Calculated properties

rhombohedral Cs5CuSbAs (R3m, rhombohedral) by PBEsol (remark: doubtful) => ε(0) 18
cubic TaMn4Pt (F-43m, cubic) by WC => E_form -0.2 eV per atom
cubic CrFeCoSn (F-43m, cubic) by r²SCAN (remark: doubtful: the cells may be in different spin or electronic states, so their differences needn't come from the stated change) => DOS within ~0.2 eV of EF 0.845 states/eV per atom, Fermi-surface average of vF 3.212 10⁵ m/s, maximum site-projected spin moment 3.390 Bohr magnetons
cubic Be3ZnTe4 (P-43m, cubic) by r²SCAN => E_form -0.5 eV per atom